Simulation summary

| Crystal | Symmetry | Case | Functional | Remark | Result |
|---|---|---|---|---|---|
| Si₉C | R3m, No. 160 | N substitutional on C (N_C), 1/4 substitution | DFT-PBEsol | - | cell parameter a 3.744 angstrom; c-axis lattice parameter 45.53 angstrom; avg. dopant–NN distance 1.679 angstrom; relative change in volume per atom 1.931 % |
| Ta₃V₃B₄ | P2/m, No. 10 | N substitutional on B (N_B) (site 1 of 2), x_N = 12.5% | DFT-r2SCAN | - | density of states N(E) averaged over approximately EF ± 0.4 eV 0.303 states/eV per atom |
| MgGeO3 | C2/m | (001) surface, 11.9 Å film | DFT-r2SCAN | doubtful: it includes the strain energy of another functional's geometry | surface energy γ 1.1 J m⁻² |
| KLiMnO₂ | C2/m, No. 12 | - | AM05 | - | calculated maximum bandgap in the neighbourhood of the Fermi energy 0.358 eV; calculated HOMO-LUMO gap 0.358 eV |
| ScAlN₂ | R3̄m, No. 166 | (112̄0) face, t_film = 9.1 Å | DFT-PBEsol | - | surface energy γ 2.8 J m⁻² |
| α-tellurium(IV) oxide | P4₁2₁2, No. 92 | (001) face, t_film = 7.4 Å | DFT-PBE | doubtful: it includes the strain energy of another functional's geometry | surface energy γ 0.4 J m⁻² |
| BeZn₂S₂Se | Imm2, No. 44 | (010) face, t_film = 5.6 Å | revPBE+D3(BJ) | doubtful: it includes the strain energy of another functional's geometry | surface energy γ 0.9 J m⁻² |
| cubic strontium titanium trioxide | Pm3̄m, No. 221 | Ni substitutional on Ti (Ni_Ti), 1/8 substitution | DFT-PBE | doubtful: it includes the strain energy of another functional's geometry | substitution energy 8.2 eV |
| Mo₄S₃Te₅ | - | two-dimensional structure | DFT-PBEsol | doubtful | E_vac − EF 5.0 eV |
| Ga4Te2SeS | P3m1 | Hg substituting for Ga (site 3 of 4), 6.25% Hg | PBE+D3(BJ) | - | cell parameter a 3.924 angstrom; c-axis lattice parameter 16.00 angstrom; ⟨dNN⟩ (dopant site, 4-fold coordination) 2.616 angstrom; relative change in volume per atom 0.454 % |
| CoAuSi₂ | Pmn2₁, No. 31 | (100) face, t_film = 5.2 Å | DFT-r2SCAN | - | E_vac − EF 4.7 eV |
| Pb₅SnO₆ | Pm, No. 6 | two-dimensional structure, 1-layer | DFT (LDA) | - | me* 0.46 m0 |